DFT results

Compound  Symmetry  Theory  Result
SrMo$_{2}$O$_{6}$  Pmma  r²SCAN  theoretical density 4.54 g cm⁻³; energy above the lowest-energy combination of other phases 229 meV/atom; cohesive energy 5.67 eV/atom
Gd$_{2}$RuO$_{5}$  P2$_{1}$/c  r2SCAN+rVV10  theoretical density 8.64 g cm⁻³; energy above the lowest-energy combination of other phases 53 meV/atom; cohesive energy 6.51 eV/atom; density of states at the Fermi energy 0.11 per eV per atom
Ti$_{2}$CuSn  I4/mmm  r²SCAN  theoretical density 6.94 g cm⁻³; energy above the lowest-energy combination of other phases 20 meV/atom; cohesive energy 4.43 eV/atom; density of states at the Fermi energy 0.28 per eV per atom
Ga$_{3}$C  P$\bar{3}$m1  r²SCAN  theoretical density 5.62 g cm⁻³; energy above the lowest-energy combination of other phases 396 meV/atom; cohesive energy 3.64 eV/atom; density of states at the Fermi energy 0.23 per eV per atom